Simulation summary

r²SCAN gives a manganese substitutional on vanadium (Mn_V) in C4MoTi2V (R3m) (sublattice concentration 1/4) (remark: doubtful) a net spin magnetisation per cell of 3.297 μB.
r²SCAN predicts that a neutral indium monovacancy (V_In) (site 5 of 6) in As2In6NP3 (Pm) (supercell of 24 atoms) (remark: doubtful) has a net spin magnetisation per cell of 1 μB.
BEEF-vdW gives a neutral gallium monovacancy (V_Ga) in CsGaBr4 (cesium tetrabromogallate) (Pnma) (supercell of 24 atoms) a net spin magnetisation per cell of 1.002 μB and a largest atomic spin magnetic moment of 0.373 μB.
HSE gives W substituting for Cu in CuMoO4-III (P-1) (1 in 4) (remark: not the ground state) a net spin magnetisation per cell of 1 μB and a largest atomic spin magnetic moment of 0.449 μB.
r²SCAN gives a mercury substitutional on indium (Hg_In) in Gd3InO6 (Cmc21) (sublattice concentration 1/4) a net spin magnetisation per cell of 83 μB and a largest atomic spin magnetic moment of 6.921 μB.
rVV10 predicts that an arsenic substitutional on copper (As_Cu) in CuSiO3 (copper metasilicate) (Pmma) (sublattice concentration 1/6) (remark: not the ground state) has a net spin magnetisation per cell of 4 μB and a largest atomic spin magnetic moment of 0.621 μB.
GGA-PBEsol predicts that a neutral barium monovacancy (V_Ba) (10-fold site) in Ba3ClInS4 (I4/mcm) (supercell of 36 atoms) (remark: doubtful: the moment doesn't fit the electron count, so bands are partly filled on this k-mesh) has a net spin magnetisation per cell of 0.749 μB and a largest atomic spin magnetic moment of 0.041 μB.
LDA gives Fe substituting for Mn in MnO (R-3m) (under -3.6% of biaxial strain in the (0001) plane, 1 in 14) a net spin magnetisation per cell of 1 μB and a largest atomic spin magnetic moment of 4.530 μB.
r²SCAN+D3(BJ)-ATM gives a zirconium substitutional on zinc (Zr_Zn) (site 1 of 8) in ZnS (zinc sulfide) (P3m1) (sublattice concentration 1/24) a net spin magnetisation per cell of 2 μB and a largest atomic spin magnetic moment of 1.010 μB.
r²SCAN+rVV10 gives an iron substitutional on antimony (Fe_Sb) (next to 3 Se and 3 Te) in Sb2Se2Te (R3m) (sublattice concentration 1/14) a net spin magnetisation per cell of 5 μB and a largest atomic spin magnetic moment of 3.701 μB.
TM predicts that a neutral Cs vacancy in CsNiC2N2Cl (I4/mmm) (28-atom cell) has a net spin magnetisation per cell of 3 μB and a largest atomic spin magnetic moment of 1.475 μB.
GGA-PBEsol gives an antimony substitutional (Sb_Co) in alpha-cobalt (P63/mmc) (sublattice concentration 1/36) (remark: doubtful) a net spin magnetisation per cell of 53.8 μB.
GGA-PBEsol gives S substituting for O (2-fold site) in H8CdCuO4Cl4 (P-1) (1 in 8) a net spin magnetisation per cell of 2 μB and a largest atomic spin magnetic moment of 0.583 μB.
r²SCAN gives a phosphorus substitutional on selenium (P_Se) in Na2RbSe4Ta (I-42m) (sublattice concentration 1/16) a net spin magnetisation per cell of 0.999 μB and a largest atomic spin magnetic moment of 0.283 μB.
r²SCAN predicts that Bi substituting for Te (next to 3 Cd and 1 Mg) in MgCd3S3Te (Cm) (1 in 4) (remark: doubtful) has a net spin magnetisation per cell of 0.333 μB and a largest atomic spin magnetic moment of 0.103 μB.
LDA gives a neutral gallium monovacancy (V_Ga) (site 2 of 2) in AlGa2In3P6 (Pm) (supercell of 24 atoms) (remark: doubtful: the moment doesn't fit the electron count, so bands are partly filled on this k-mesh) a net spin magnetisation per cell of 0.777 μB and a largest atomic spin magnetic moment of 0.257 μB.
r²SCAN+D3(BJ) gives I substituting for S (site 1 of 4) in SeS2 (P1) (6.25% I) a net spin magnetisation per cell of 1 μB and a largest atomic spin magnetic moment of 0.325 μB.
LDA gives a neutral aluminum interstitial (Al_i) in Al4CaO8Sr (Imm2) (supercell of 42 atoms) a net spin magnetisation per cell of 1 μB and a largest atomic spin magnetic moment of 0.431 μB.
GGA-PBEsol gives a sodium substitutional on calcium (Na_Ca) in cubic pyrochlore calcium pyroniobate (sublattice concentration 1/8) a net spin magnetisation per cell of 1 μB and a largest atomic spin magnetic moment of 0.332 μB.
GGA-PBEsol gives a vanadium substitutional on tellurium in α-tellurium dioxide (sublattice concentration 1/8) a net spin magnetisation per cell of 1 μB and a largest atomic spin magnetic moment of 0.680 μB.
GGA-PBEsol predicts that a vanadium substitutional on silver in 3R-silver aluminate (sublattice concentration 1/7) (remark: doubtful: the moment doesn't fit the electron count, so bands are partly filled on this k-mesh) has a net spin magnetisation per cell of 3.525 μB and a largest atomic spin magnetic moment of 2.476 μB.
r²SCAN predicts that a carbon substitutional on nitrogen (C_N) (next to 4 Hf and 1 N) in Hf2N2O (C2/m) (8.33% C substitution) has a net spin magnetisation per cell of 0.999 μB and a largest atomic spin magnetic moment of 0.256 μB.
LDA (VWN) gives a silver substitutional on tin (Ag_Sn) in berndtite (tin disulfide) (P-3m1) (sublattice concentration 1/9) a net spin magnetisation per cell of 0.902 μB and a largest atomic spin magnetic moment of 0.160 μB.
r²SCAN predicts that a copper substitutional on tantalum (Cu_Ta) in M-yttrium tantalate (C2/c) (25% Cu substitution) has a net spin magnetisation per cell of 2 μB and a largest atomic spin magnetic moment of 0.753 μB.
mBEEF gives a zirconium substitutional on lutetium (Zr_Lu) in Ba2Lu2O5 (P4/mmm) (sublattice concentration 1/8) a net spin magnetisation per cell of 1 μB and a largest atomic spin magnetic moment of 0.094 μB.
r²SCAN gives a neutral phosphorus interstitial (P_i) in InK2NaP2 (C2/c) (supercell of 24 atoms) (remark: doubtful) a net spin magnetisation per cell of 0.998 μB.
r²SCAN+D4 gives a neutral barium monovacancy (V_Ba) in BaBr2O6 (C2/c) (supercell of 36 atoms) a net spin magnetisation per cell of 2 μB and a largest atomic spin magnetic moment of 0.135 μB.
r²SCAN predicts that Ag substituting for Cu in CuTa2O6 (Imm2) (1 in 4) has a net spin magnetisation per cell of 2 μB and a largest atomic spin magnetic moment of 0.642 μB.
r²SCAN gives a lead substitutional on sodium (Pb_Na) in NaSrBO3 (sodium strontium orthoborate) (P21/c) (sublattice concentration 1/8) a net spin magnetisation per cell of 1 μB and a largest atomic spin magnetic moment of 0.154 μB.
GGA-PBEsol gives an oxygen substitutional on phosphorus (O_P) in Al5P2Sb3 (I-4m2) (sublattice concentration 1/10) a net spin magnetisation per cell of 0.928 μB.
MS1 predicts that a silicon substitutional on phosphorus (Si_P) (site 1 of 2) in PSr (P-62m) (sublattice concentration 1/18) has a net spin magnetisation per cell of 1 μB and a largest atomic spin magnetic moment of 0.145 μB.
GGA-PBEsol gives a thallium substitutional on cadmium (Tl_Cd) (next to 4 Se) in Cd2Se3TeZn2 (Pm) (12.5% Tl substitution) a net spin magnetisation per cell of 0.926 μB and a largest atomic spin magnetic moment of 0.165 μB.